Relaxed structures from a DFT study of the Ti-terminated C49 TiSi2(010) / 7 atomic planes of Ta-terminated rock-salt TaN(111) / Ti-terminated C49 TiSi2(010) junction

They can include metastable forms and reference structures, such as a clean host or a free molecule. Learned potentials proposed many of the starting structures, and made any amorphous part.

The stack (N36Si96Ta48Ti64, net moment 22.4 μB), relaxed in r2SCAN under constraints:
244
Lattice="8.045 0 0 1.9167 12.5007 0 0 0 45" pbc="T T F"
Ti 4.023 0 6.5
Ti 7.279 1.563 6.5
Ti 2.49 3.125 6.5
Ti 5.747 4.688 6.5
Ti 0.958 6.25 6.5
Ti 4.215 7.813 6.5
Ti 7.471 9.376 6.5
Ti 2.683 10.938 6.5
Si 1.628 0.781 7.117
Si 4.885 2.344 7.117
Si 8.141 3.906 7.117
Si 3.353 5.469 7.117
Si 6.609 7.032 7.117
Si 1.821 8.594 7.117
Si 5.077 10.157 7.117
Si 8.333 11.719 7.117
Si 0 0 8.677
Si 3.256 1.563 8.677
Si 6.513 3.125 8.677
Si 1.724 4.688 8.677
Si 4.981 6.25 8.677
Si 8.237 7.813 8.677
Si 3.449 9.376 8.677
Si 6.705 10.938 8.677
Ti 5.651 0.781 9.294
Ti 0.862 2.344 9.294
Ti 4.119 3.906 9.294
Ti 7.375 5.469 9.294
Ti 2.587 7.032 9.294
Ti 5.843 8.594 9.294
Ti 9.1 10.157 9.294
Ti 4.311 11.719 9.294
Si 4.026 0.004 11.315
Si 1.626 0.781 11.349
Si 7.271 1.559 11.316
Si 4.869 2.331 11.349
Si 2.475 3.11 11.296
Si 8.124 3.889 11.325
Si 5.736 4.672 11.267
Si 3.344 5.456 11.303
Si 0.958 6.246 11.254
Si 6.611 7.029 11.293
Si 4.219 7.817 11.256
Si 1.832 8.607 11.303
Si 7.485 9.39 11.271
Si 5.095 10.173 11.323
Si 2.696 10.955 11.297
Si 8.346 11.73 11.349
Ti 1.678 4.693 13.24
Ti 4.973 6.239 13.232
Ti 8.262 7.823 13.237
Ti 3.499 9.375 13.242
Ti 0.023 0.032 13.312
Ti 3.227 1.532 13.307
Ti 6.453 3.123 13.301
Ti 6.757 10.936 13.301
Si 2.591 7.028 13.832
Si 5.897 8.584 13.839
Si 7.337 5.471 13.851
Si 3.975 3.883 13.984
Si 9.244 10.186 13.993
Si 5.639 0.772 14.216
Si 0.811 2.394 14.162
Si 4.342 11.689 14.16
Si 5.661 4.74 15.448
Si 0.957 6.23 15.385
Si 4.25 7.81 15.367
Si 7.566 9.309 15.442
Ti 3.342 5.559 15.908
Ti 6.636 7.03 15.894
Ti 1.872 8.517 15.923
Ti 1.641 0.829 16.033
Si 7.208 1.582 16.024
Ti 4.717 2.45 16.014
Ti 7.958 4.026 15.992
Ti 5.233 10.023 15.966
Ti 8.45 11.591 16.031
Si 5.968 12.462 16.114
Si 2.832 10.922 16.273
Si 2.332 3.264 16.407
Ta 4.117 7.507 18.009
Ta 1.218 6.479 18.054
Ta 6.934 8.705 18.116
Ta 6.408 5.353 18.161
Ta 0.215 0.256 18.344
Ta 3.132 1.385 18.344
Ta 6.016 2.361 18.39
Ta 1.683 9.738 18.369
Ta 4.476 10.833 18.397
Ta 7.281 11.835 18.446
Ta 0.772 3.369 18.503
Ta 3.577 4.407 18.478
N 3.49 9.13 19.296
N 8.625 8.171 19.367
N 2.86 6.429 19.497
N 5.8 7.371 19.496
N 5.363 4.035 19.598
N 8.065 5.343 19.555
N 6.27 10.315 19.575
N 1.926 0.167 19.725
N 7.745 1.939 19.663
N 2.491 2.871 19.688
N 9.016 11.609 19.729
N 4.847 1.152 19.775
Ta 1.881 4.848 20.632
Ta 4.669 5.879 20.604
Ta 5.633 12.118 20.739
Ta 7.101 3.784 20.787
Ta 2.264 8.073 20.77
Ta 5.013 9.127 20.786
Ta 8.102 9.951 20.751
Ta 2.83 10.992 20.763
Ta 7.506 7.107 20.866
Ta 4.084 2.904 21.021
Ta 6.608 0.862 21.134
Ta 1.279 1.84 21.147
N 1.245 6.474 21.839
N 4.092 7.546 21.932
N 0.397 0.093 21.978
N 6.36 5.524 21.96
N 7.386 11.781 22.048
N 3.526 4.751 22.141
N 6.789 8.957 22.123
N 3.148 1.292 22.174
N 5.875 2.693 22.241
N 0.668 3.795 22.205
N 4.578 10.893 22.152
N 1.569 10.086 22.268
Ta 5.892 7.341 23.211
Ta 8.634 8.398 23.207
Ta 3.39 9.373 23.154
Ta 2.428 3.208 23.319
Ta 2.779 6.565 23.338
Ta 4.918 1.087 23.444
Ta 8.079 5.529 23.388
Ta 7.631 2.238 23.482
Ta 5.245 4.384 23.546
Ta 6.285 10.71 23.518
Ta 9.093 11.748 23.522
Ta 1.806 0.343 23.604
N 2.921 11.071 24.427
N 4.549 6.264 24.474
N 5.155 9.097 24.491
N 8.072 10.057 24.484
N 1.755 5.051 24.579
N 2.224 8.237 24.631
N 4.185 2.848 24.674
N 7.076 3.98 24.651
N 7.434 7.332 24.68
N 5.545 12.491 24.77
N 1.292 2.079 24.857
N 6.454 1.221 24.962
Ta 6.316 5.835 25.732
Ta 3.527 4.803 25.755
Ta 1.738 9.978 25.801
Ta 4.559 10.893 25.814
Ta 1.092 6.851 25.871
Ta 3.976 7.804 25.87
Ta 6.865 8.99 25.926
Ta 7.362 12.042 25.885
Ta 0.157 0.679 26.069
Ta 0.683 3.861 26.096
Ta 3 1.713 26.174
Ta 5.822 2.828 26.21
Si 4.724 5.911 27.821
Si 2.995 9.21 28.037
Si 6.123 10.77 28.014
Ti 2.356 6.706 28.23
Si 7.894 7.548 28.249
Ti 5.417 8.335 28.203
Ti 8.526 10.002 28.222
Ti 3.707 11.664 28.219
Ti 5.108 0.673 28.307
Ti 0.358 2.155 28.341
Ti 3.661 3.623 28.299
Ti 7.104 5.154 28.251
Si 9.388 12.338 28.666
Si 2.74 1.381 28.84
Si 1.353 4.438 28.798
Si 6.043 2.952 28.866
Si 1.432 8.389 30.02
Si 4.568 9.97 30.036
Si 6.205 6.771 30.09
Si 7.742 11.487 30.22
Si 3.045 5.276 30.256
Si 1.102 0.572 30.356
Si 4.407 2.139 30.392
Si 7.721 3.698 30.39
Ti 8.614 6.046 30.928
Ti 3.809 7.621 30.931
Ti 7.005 9.134 30.907
Ti 2.172 10.736 30.916
Ti 6.793 1.337 30.977
Ti 2.037 2.922 30.992
Ti 5.338 4.47 30.992
Ti 5.428 12.287 30.96
Si 5.183 0.556 32.914
Si 0.403 2.13 32.927
Si 3.671 3.706 32.923
Si 6.941 5.276 32.903
Si 4.545 6.053 32.936
Si 2.153 6.832 32.877
Si 7.797 7.606 32.908
Si 5.399 8.385 32.874
Si 2.996 9.161 32.907
Si 8.635 9.935 32.874
Si 6.239 10.712 32.917
Si 3.839 11.492 32.894
Si 9.493 12.274 32.947
Si 2.796 1.344 32.963
Si 6.058 2.917 32.969
Si 1.282 4.491 32.956
Ti 1.176 0.569 34.928
Ti 4.432 2.132 34.928
Ti 7.688 3.694 34.928
Ti 2.9 5.257 34.928
Ti 6.156 6.82 34.928
Ti 1.368 8.382 34.928
Ti 4.624 9.945 34.928
Ti 7.881 11.507 34.928
Si 6.826 1.351 35.545
Si 2.038 2.913 35.545
Si 5.294 4.476 35.545
Si 8.551 6.038 35.545
Si 3.762 7.601 35.545
Si 7.019 9.163 35.545
Si 2.23 10.726 35.545
Si 5.486 12.289 35.545
Si 5.198 0.569 37.106
Si 0.409 2.132 37.106
Si 3.666 3.694 37.106
Si 6.922 5.257 37.106
Si 2.134 6.82 37.106
Si 5.39 8.382 37.106
Si 8.647 9.945 37.106
Si 3.858 11.507 37.106
Ti 2.804 1.351 37.722
Ti 6.06 2.913 37.722
Ti 1.272 4.476 37.722
Ti 4.528 6.038 37.722
Ti 7.785 7.601 37.722
Ti 2.996 9.163 37.722
Ti 6.253 10.726 37.722
Ti 9.509 12.289 37.722

One of the parted halves (N36Si48Ta48Ti32), relaxed in r2SCAN with the first 32 atoms held:
164
Lattice="8.045 0 0 1.9167 12.5007 0 0 0 45" pbc="T T F"
Ti 4.023 0 6.5
Ti 7.279 1.563 6.5
Ti 2.49 3.125 6.5
Ti 5.747 4.688 6.5
Ti 0.958 6.25 6.5
Ti 4.215 7.813 6.5
Ti 7.471 9.376 6.5
Ti 2.683 10.938 6.5
Si 1.628 0.781 7.117
Si 4.885 2.344 7.117
Si 8.141 3.906 7.117
Si 3.353 5.469 7.117
Si 6.609 7.032 7.117
Si 1.821 8.594 7.117
Si 5.077 10.157 7.117
Si 8.333 11.719 7.117
Si 0 0 8.677
Si 3.256 1.563 8.677
Si 6.513 3.125 8.677
Si 1.724 4.688 8.677
Si 4.981 6.25 8.677
Si 8.237 7.813 8.677
Si 3.449 9.376 8.677
Si 6.705 10.938 8.677
Ti 5.651 0.781 9.294
Ti 0.862 2.344 9.294
Ti 4.119 3.906 9.294
Ti 7.375 5.469 9.294
Ti 2.587 7.032 9.294
Ti 5.843 8.594 9.294
Ti 9.1 10.157 9.294
Ti 4.311 11.719 9.294
Si 0.958 6.248 11.248
Si 4.219 7.818 11.249
Si 4.026 0.002 11.307
Si 1.626 0.781 11.348
Si 7.272 1.559 11.31
Si 4.87 2.332 11.346
Si 2.476 3.111 11.287
Si 8.123 3.891 11.322
Si 5.737 4.674 11.259
Si 3.344 5.457 11.3
Si 6.612 7.031 11.291
Si 1.833 8.607 11.302
Si 7.485 9.389 11.264
Si 5.096 10.171 11.322
Si 2.697 10.953 11.291
Si 8.348 11.729 11.349
Ti 1.679 4.696 13.239
Ti 4.974 6.243 13.231
Ti 8.262 7.825 13.239
Ti 3.501 9.373 13.245
Ti 0.021 0.033 13.317
Ti 3.223 1.533 13.305
Ti 6.458 3.121 13.302
Ti 6.759 10.93 13.303
Si 7.338 5.473 13.843
Si 2.593 7.03 13.828
Si 5.902 8.586 13.848
Si 3.981 3.891 13.962
Si 9.245 10.182 13.998
Si 0.822 2.398 14.15
Si 5.623 0.765 14.197
Si 4.346 11.681 14.16
Si 5.659 4.744 15.438
Si 0.956 6.234 15.379
Si 4.252 7.807 15.369
Si 7.571 9.31 15.468
Ti 3.338 5.557 15.899
Ti 6.635 7.028 15.898
Ti 1.882 8.511 15.931
Ti 1.641 0.812 16.016
Si 7.209 1.59 15.962
Ti 4.711 2.458 15.98
Ti 7.956 4.032 15.984
Ti 5.234 10.019 15.98
Ti 8.455 11.604 16.03
Si 5.979 12.463 16.107
Si 2.829 10.903 16.289
Si 2.328 3.25 16.371
Ta 4.101 7.489 18.016
Ta 1.217 6.448 18.054
Ta 6.419 5.333 18.158
Ta 6.914 8.665 18.157
Ta 0.2 0.22 18.314
Ta 3.129 1.352 18.321
Ta 6.013 2.309 18.349
Ta 1.675 9.7 18.396
Ta 4.461 10.811 18.428
Ta 7.272 11.789 18.449
Ta 0.775 3.348 18.481
Ta 3.58 4.388 18.461
N 3.485 9.122 19.314
N 8.64 8.138 19.37
N 2.862 6.43 19.511
N 5.791 7.381 19.536
N 7.744 1.918 19.614
N 2.511 2.88 19.641
N 5.358 3.991 19.564
N 8.065 5.333 19.562
N 6.247 10.262 19.587
N 1.898 0.154 19.71
N 4.819 1.121 19.726
N 9.008 11.595 19.734
Ta 1.876 4.84 20.63
Ta 4.674 5.851 20.571
Ta 7.097 3.754 20.731
Ta 8.072 9.934 20.738
Ta 5.614 12.083 20.732
Ta 2.282 8.061 20.796
Ta 4.977 9.101 20.838
Ta 2.807 11.008 20.78
Ta 7.544 7.121 20.874
Ta 6.566 0.835 21.038
Ta 4.101 2.847 20.998
Ta 1.316 1.807 21.058
N 6.4 5.542 21.97
N 1.252 6.457 21.955
N 4.095 7.465 21.952
N 0.318 0.161 22.074
N 3.124 1.206 22.13
N 3.553 4.72 22.109
N 6.776 8.909 22.141
N 7.376 11.742 22.062
N 5.876 2.699 22.201
N 0.668 3.756 22.157
N 4.522 10.904 22.188
N 1.565 10.017 22.252
Ta 2.478 3.138 23.219
Ta 8.64 8.323 23.187
Ta 3.396 9.293 23.187
Ta 7.672 2.107 23.277
Ta 5.863 7.306 23.29
Ta 4.909 1.071 23.383
Ta 2.869 6.438 23.425
Ta 5.263 4.392 23.508
Ta 8.078 5.409 23.466
Ta 6.229 10.638 23.542
Ta 1.857 0.136 23.642
Ta 9.056 11.642 23.57
N 7.087 3.788 24.533
N 1.831 4.85 24.512
N 5.136 9.056 24.533
N 2.85 10.906 24.467
N 4.21 2.802 24.571
N 4.606 6.211 24.647
N 2.231 8.232 24.634
N 8.044 9.991 24.555
N 1.311 2.016 24.665
N 7.487 7.287 24.686
N 6.503 1.062 24.814
N 5.589 12.479 24.756
Ta 6.367 5.749 25.728
Ta 3.524 4.721 25.756
Ta 1.167 6.806 25.756
Ta 4.502 10.919 25.796
Ta 7.36 11.877 25.766
Ta 0.158 0.717 25.897
Ta 2.997 1.687 25.907
Ta 5.834 2.767 25.944
Ta 0.665 3.743 25.893
Ta 3.979 7.854 25.856
Ta 6.801 8.914 25.911
Ta 1.659 9.931 25.901

One of the parted halves (N36Si48Ta48Ti32, net moment 11.2 μB), relaxed in r2SCAN with the first 32 atoms held:
164
Lattice="8.045 0 0 1.9167 12.5007 0 0 0 45" pbc="T T F"
Ti 4.023 0 6.5
Ti 7.279 1.563 6.5
Ti 2.49 3.125 6.5
Ti 5.747 4.688 6.5
Ti 0.958 6.25 6.5
Ti 4.215 7.813 6.5
Ti 7.471 9.376 6.5
Ti 2.683 10.938 6.5
Si 1.628 0.781 7.117
Si 4.885 2.344 7.117
Si 8.141 3.906 7.117
Si 3.353 5.469 7.117
Si 6.609 7.032 7.117
Si 1.821 8.594 7.117
Si 5.077 10.157 7.117
Si 8.333 11.719 7.117
Si 0 0 8.677
Si 3.256 1.563 8.677
Si 6.513 3.125 8.677
Si 1.724 4.688 8.677
Si 4.981 6.25 8.677
Si 8.237 7.813 8.677
Si 3.449 9.376 8.677
Si 6.705 10.938 8.677
Ti 5.651 0.781 9.294
Ti 0.862 2.344 9.294
Ti 4.119 3.906 9.294
Ti 7.375 5.469 9.294
Ti 2.587 7.032 9.294
Ti 5.843 8.594 9.294
Ti 9.1 10.157 9.294
Ti 4.311 11.719 9.294
Si 4.025 0.001 11.315
Si 1.624 0.779 11.349
Si 7.271 1.557 11.317
Si 4.868 2.33 11.348
Si 2.474 3.11 11.295
Si 8.122 3.889 11.324
Si 5.735 4.672 11.267
Si 3.343 5.456 11.302
Si 9.002 6.247 11.255
Si 6.61 7.03 11.294
Si 4.219 7.817 11.256
Si 1.831 8.607 11.305
Si 7.485 9.389 11.273
Si 5.095 10.171 11.324
Si 2.696 10.952 11.299
Si 8.347 11.728 11.351
Ti 1.675 4.695 13.237
Ti 4.971 6.241 13.232
Ti 8.261 7.823 13.239
Ti 3.499 9.37 13.244
Ti 0.02 0.032 13.315
Ti 3.221 1.53 13.303
Ti 6.454 3.12 13.3
Ti 6.757 10.928 13.302
Si 2.59 7.028 13.836
Si 7.335 5.471 13.851
Si 5.9 8.584 13.855
Si 3.974 3.886 13.971
Si 9.247 10.181 14.007
Si 5.621 0.764 14.203
Si 0.82 2.397 14.156
Si 4.342 11.678 14.166
Si 5.656 4.74 15.441
Si 8.999 6.231 15.384
Si 4.249 7.805 15.374
Si 7.568 9.307 15.469
Ti 3.337 5.554 15.906
Ti 6.633 7.025 15.904
Ti 1.878 8.508 15.939
Ti 1.637 0.809 16.022
Si 7.207 1.587 15.97
Ti 4.708 2.455 15.988
Ti 7.954 4.029 15.99
Ti 5.231 10.018 15.987
Ti 8.452 11.6 16.036
Si 5.975 12.461 16.11
Si 2.825 10.9 16.301
Si 2.325 3.248 16.382
Ta 4.095 7.485 18.02
Ta 1.213 6.442 18.058
Ta 6.414 5.327 18.161
Ta 6.909 8.66 18.162
Ta 0.195 0.214 18.32
Ta 3.124 1.348 18.326
Ta 6.008 2.305 18.357
Ta 1.67 9.696 18.406
Ta 4.46 10.806 18.437
Ta 0.769 3.343 18.489
Ta 3.575 4.385 18.469
Ta 7.268 11.783 18.453
N 3.481 9.117 19.321
N 8.636 8.131 19.376
N 2.859 6.425 19.515
N 5.788 7.374 19.54
N 7.74 1.912 19.622
N 2.507 2.873 19.65
N 5.351 3.987 19.572
N 8.06 5.326 19.567
N 6.241 10.255 19.593
N 1.893 0.148 19.714
N 4.815 1.115 19.731
N 9.003 11.588 19.738
Ta 1.872 4.834 20.636
Ta 4.671 5.849 20.576
Ta 7.091 3.748 20.735
Ta 8.061 9.93 20.743
Ta 5.611 12.078 20.738
Ta 2.278 8.054 20.804
Ta 4.97 9.092 20.846
Ta 2.802 11.001 20.784
Ta 7.544 7.116 20.88
Ta 6.562 0.827 21.045
Ta 4.094 2.838 21.009
Ta 1.311 1.799 21.066
N 6.396 5.537 21.976
N 1.248 6.449 21.963
N 4.09 7.456 21.961
N 0.312 0.15 22.079
N 3.118 1.196 22.136
N 3.548 4.713 22.112
N 6.77 8.898 22.146
N 7.372 11.73 22.065
N 5.873 2.691 22.206
N 0.663 3.748 22.161
N 4.517 10.896 22.19
N 1.56 10.004 22.253
Ta 2.475 3.13 23.226
Ta 8.633 8.314 23.193
Ta 3.391 9.285 23.191
Ta 7.668 2.098 23.284
Ta 5.857 7.296 23.3
Ta 4.904 1.06 23.388
Ta 2.864 6.426 23.433
Ta 5.256 4.384 23.512
Ta 8.074 5.4 23.472
Ta 6.224 10.629 23.546
Ta 1.851 0.128 23.648
Ta 9.052 11.632 23.575
N 7.081 3.778 24.538
N 1.825 4.839 24.518
N 5.131 9.047 24.538
N 2.846 10.897 24.472
N 4.207 2.789 24.577
N 2.226 8.223 24.638
N 8.039 9.98 24.56
N 1.307 2.007 24.672
N 4.601 6.203 24.656
N 7.482 7.275 24.694
N 6.498 1.051 24.819
N 5.584 12.469 24.76
Ta 6.362 5.739 25.734
Ta 3.52 4.711 25.76
Ta 1.163 6.795 25.761
Ta 4.497 10.909 25.802
Ta 7.356 11.864 25.769
Ta 0.152 0.707 25.903
Ta 2.99 1.676 25.914
Ta 5.829 2.758 25.95
Ta 0.66 3.733 25.9
Ta 3.972 7.848 25.862
Ta 6.795 8.906 25.915
Ta 1.656 9.922 25.906

One of the parted halves (Si48Ti32), relaxed in r2SCAN with the first 32 atoms held:
80
Lattice="8.045 0 0 1.9167 12.5007 0 0 0 45" pbc="T T F"
Ti 1.176 0.569 34.928
Ti 4.432 2.132 34.928
Ti 7.688 3.694 34.928
Ti 2.9 5.257 34.928
Ti 6.156 6.82 34.928
Ti 1.368 8.382 34.928
Ti 4.624 9.945 34.928
Ti 7.881 11.507 34.928
Si 6.826 1.351 35.545
Si 2.038 2.913 35.545
Si 5.294 4.476 35.545
Si 8.551 6.038 35.545
Si 3.762 7.601 35.545
Si 7.019 9.163 35.545
Si 2.23 10.726 35.545
Si 5.486 12.289 35.545
Si 5.198 0.569 37.106
Si 0.409 2.132 37.106
Si 3.666 3.694 37.106
Si 6.922 5.257 37.106
Si 2.134 6.82 37.106
Si 5.39 8.382 37.106
Si 8.647 9.945 37.106
Si 3.858 11.507 37.106
Ti 2.804 1.351 37.722
Ti 6.06 2.913 37.722
Ti 1.272 4.476 37.722
Ti 4.528 6.038 37.722
Ti 7.785 7.601 37.722
Ti 2.996 9.163 37.722
Ti 6.253 10.726 37.722
Ti 9.509 12.289 37.722
Ti 5.194 0.57 28.318
Ti 0.411 2.135 28.313
Ti 3.66 3.694 28.318
Ti 6.924 5.26 28.319
Ti 2.128 6.818 28.319
Ti 5.393 8.385 28.322
Ti 8.643 9.946 28.319
Ti 3.858 11.509 28.317
Si 2.801 1.352 28.504
Si 6.059 2.914 28.517
Si 1.27 4.476 28.484
Si 4.526 6.039 28.539
Si 7.784 7.602 28.496
Si 2.994 9.164 28.521
Si 6.251 10.728 28.512
Si 9.507 12.291 28.506
Si 1.174 0.57 30.235
Si 4.428 2.132 30.238
Si 7.692 3.698 30.234
Si 2.889 5.253 30.239
Si 6.161 6.825 30.243
Si 1.362 8.382 30.239
Si 4.624 9.946 30.242
Si 7.88 11.51 30.239
Ti 6.825 1.353 30.946
Ti 2.036 2.912 30.948
Ti 5.293 4.478 30.944
Ti 8.549 6.04 30.948
Ti 3.76 7.6 30.945
Ti 7.017 9.166 30.949
Ti 2.227 10.727 30.946
Ti 5.485 12.29 30.948
Si 5.197 0.57 32.9
Si 0.408 2.132 32.899
Si 6.06 2.914 32.95
Si 3.665 3.695 32.9
Si 6.922 5.257 32.9
Si 2.133 6.819 32.9
Si 5.389 8.383 32.901
Si 8.646 9.945 32.901
Si 3.857 11.508 32.901
Si 2.803 1.351 32.952
Si 1.271 4.476 32.951
Si 4.527 6.039 32.951
Si 7.784 7.601 32.952
Si 2.995 9.164 32.952
Si 6.251 10.728 32.953
Si 9.508 12.29 32.951

One of the parted halves (Si48Ti32, net moment 2.2 μB), relaxed in r2SCAN with the first 32 atoms held:
80
Lattice="8.045 0 0 1.9167 12.5007 0 0 0 45" pbc="T T F"
Ti 1.176 0.569 34.928
Ti 4.432 2.132 34.928
Ti 7.688 3.694 34.928
Ti 2.9 5.257 34.928
Ti 6.156 6.82 34.928
Ti 1.368 8.382 34.928
Ti 4.624 9.945 34.928
Ti 7.881 11.507 34.928
Si 6.826 1.351 35.545
Si 2.038 2.913 35.545
Si 5.294 4.476 35.545
Si 8.551 6.038 35.545
Si 3.762 7.601 35.545
Si 7.019 9.163 35.545
Si 2.23 10.726 35.545
Si 5.486 12.289 35.545
Si 5.198 0.569 37.106
Si 0.409 2.132 37.106
Si 3.666 3.694 37.106
Si 6.922 5.257 37.106
Si 2.134 6.82 37.106
Si 5.39 8.382 37.106
Si 8.647 9.945 37.106
Si 3.858 11.507 37.106
Ti 2.804 1.351 37.722
Ti 6.06 2.913 37.722
Ti 1.272 4.476 37.722
Ti 4.528 6.038 37.722
Ti 7.785 7.601 37.722
Ti 2.996 9.163 37.722
Ti 6.253 10.726 37.722
Ti 9.509 12.289 37.722
Ti 5.199 0.568 28.331
Ti 0.41 2.131 28.331
Ti 3.666 3.693 28.33
Ti 6.923 5.256 28.33
Ti 2.135 6.819 28.33
Ti 5.391 8.381 28.331
Ti 8.647 9.944 28.331
Ti 3.859 11.506 28.331
Si 2.804 1.349 28.617
Si 6.06 2.912 28.618
Si 1.272 4.475 28.618
Si 4.529 6.037 28.618
Si 7.785 7.6 28.619
Si 2.997 9.163 28.618
Si 6.253 10.725 28.617
Si 9.509 12.288 28.617
Si 1.176 0.568 30.279
Si 4.432 2.131 30.279
Si 7.689 3.694 30.279
Si 2.9 5.256 30.279
Si 6.157 6.818 30.28
Si 1.369 8.381 30.28
Si 4.625 9.944 30.279
Si 7.881 11.506 30.279
Ti 6.827 1.35 30.955
Ti 2.038 2.912 30.955
Ti 5.295 4.475 30.955
Ti 8.551 6.037 30.955
Ti 3.762 7.6 30.955
Ti 7.019 9.163 30.955
Ti 2.231 10.725 30.955
Ti 5.487 12.288 30.955
Si 5.198 0.569 32.91
Si 0.41 2.131 32.91
Si 3.666 3.694 32.91
Si 6.923 5.256 32.91
Si 2.134 6.819 32.91
Si 5.391 8.382 32.91
Si 8.647 9.944 32.91
Si 3.859 11.507 32.911
Si 2.804 1.35 32.954
Si 6.06 2.913 32.954
Si 1.272 4.475 32.954
Si 4.529 6.037 32.954
Si 7.785 7.6 32.954
Si 2.996 9.163 32.954
Si 6.253 10.726 32.954
Si 9.509 12.288 32.954
